First-principles data

compound & symmetry & theory & mixing energy relative to Zr$_{3}$SnO$_{8}$ and Hf$_{3}$SnO$_{8}$ in the P$\bar{4}$3m structure [meV atom⁻¹] \\
\hline
Hf$_{2}$ZrSnO$_{8}$ & P$\bar{4}$2m & AM05 & 0.021 \\